* LiAl2TaO6 (R3): r2SCAN meta-GGA calculated electronic band gap 4.76 eV